DFT results

amorphous SiO2 with a surface OH density of 4.1 nm⁻², band of the bend of OH bonded to Si (the highest in wavenumber of 3 such; one mode per cell) at the reacting site before the step O-H* + (O)2Hf(C5H5)(NMe2)* → (O)3Hf(C5H5)* + HNMe2 (earlier: HfCp(NMe2)3 binds at O-H and loses NMe2 as HNMe2, then the grafted group loses NMe2 as HNMe2 to another O-H), 1.5 nm² cell
functional: rev-vdW-DF2
remark: such values missed their lab check in r2SCAN+rVV10; one small patch, and a learned potential made the glass
harmonic wavenumber: 1140 cm-1